Computed values

Crystal; Space group; System; Method; Remark; Result
CdRb₂Sb₂Sr; #115; -; r2SCAN+D4+SOC; doubtful; hole mass (harmonic mean over directions) 0.683 m_e
AuI₅Na₄; #166; -; r2SCAN meta-GGA; -; hole mass (harmonic mean over directions) 0.967 m_e
rhombohedral BiFeO₃; #161; (11-20) in-plane biaxial strain of -1%; HISS; doubtful; hole mass (harmonic mean over directions) 2.025 m_e
Al₈AsGa₂P₄Sb₅; #5; (001) biaxial strain, ε∥ = +2%, ε⊥ = 0; r2SCAN meta-GGA; -; "hole mass (harmonic mean over directions) 0.217 m_e; energy relative to the unstrained cell 9.156 meV/atom; mean in-plane stress, positive in tension 2.853 GPa"